Computed values

HSE06 on r²SCAN geometries predicts that an O atom (bonded to 2 In and 2 Zn; 3.35 Å from the defect) at interstitial H (charge -1; as a hydroxyl; nearest metals In at 2.5 Å, Zn at 2.5 Å, In at 2.8 Å, Ga at 2.9 Å and In at 3.0 Å) in InGaZnO4 in a low-density amorphous state at 4.75 g/cm³ (remark: such values missed their lab check; a learned potential made the glass; metals trap two of the electrons, and in HSE06 such forms are almost never as stable as charge +1) has a ¹⁷O quadrupolar coupling constant C_Q of -2.04 MHz.